Computed values

Ti5CuSn3 (P63/mcm), (10-10) surface / RPBE (remark: relaxed again to a volume 10% larger than its try's) / Cl adsorption energy (RPBE): -2.22 eV / ΔE_OH* (RPBE): -1.84 eV / ΔE_Cl* − ΔE_OH* from RPBE: -0.38 eV